{"formula": "NWZr", "sg": "P4/nmm", "xc": "PET-OMAD-S (machine-learned potential)", "B0 [GPa]": 173}